Simulation summary

rev-vdW-DF2//r2SCAN+rVV10 gives the removal of one surface atom as GeCl4(g) on initially bare Ge(100), with buckled dimers (p(2×2)), after adsorbing 7.8 Cl per nm² (1.28 nm² cell) (remark: not checked against measurements; a rebuilt layer, which a real surface needn't reach; an upper bound) an E_removal (easiest site found, any ligands from the surface) of 1.60 eV.

HSE06//r2SCAN+rVV10 gives the removal of one surface atom as ZrBr4(g) on restructured clean m-ZrO2(001) after adsorption of 8.4 HBr molecules per nm² (1.07 nm² supercell) (remark: not checked against measurements; a rebuilt layer, which a real surface needn't reach; an upper bound) an E_removal (easiest site found, any ligands from the surface) of 1.55 eV.

rev-vdW-DF2//r2SCAN+rVV10 gives the removal of one surface atom as GeH2(g) on Si0.5Ge0.5(100)-(2×1) precovered with 1 ML H (one per dimer atom), after adsorptive uptake of 19.6 O/nm² (1.23 nm² supercell) (remark: not checked against measurements; a rebuilt layer, which a real surface needn't reach; an upper bound; one random arrangement of the alloy) an E_removal (easiest site found, any ligands from the surface) of 2.81 eV.

HSE06//r2SCAN+rVV10 gives the removal of one surface atom as H2O(g) on SrO-terminated tetragonal SrTiO3(001), initially clean, with 7.4 HCl nm⁻² adsorbed (1.21 nm² supercell) (remark: not checked against measurements; a rebuilt layer, which a real surface needn't reach; an upper bound) an E_removal (easiest site found, any ligands from the surface) of 0.86 eV.